Calculated properties

1. CuAu-I ordered In₀.₅Ga₀.₅As, Re_Ga defect, In and Ga in alternate (001) planes (the real alloy is mostly random), charge 0: r2SCAN mean Bader charge on 4 As atoms at 2.4 Å from the defect centre -0.57 e, mean Bader charge on 4 Ga atoms at 4.1 Å from the defect centre 0.66 e, mean Bader charge on 7 In atoms at 4.2 Å from the defect centre 0.69 e